DFT results

r²SCAN+D3(BJ) run on Zr2Sn3S5Se5 [P3m1], P substituting for S (site 3 of 5), 1 in 15 finished: ΔE_sub = 2.90 eV
DFT (PBEsol) run on Mg2Pt9Ag [P4/mmm], Cu substituting for Mg, 1 in 4 finished: ΔE_sub = 1.93 eV
HSE06 hybrid DFT run on zinc-blende SiGe [F-43m], Rh substituting for Si, 1 in 16 (remark: doubtful: it includes the strain energy of another functional's geometry) finished: ΔE_sub = 0.95 eV
r²SCAN+SOC run on Al3La2Pt [R-3m, #166], Zn atom occupying an Al lattice site, 1-in-12 replacement finished: ΔE_sub = 0.37 eV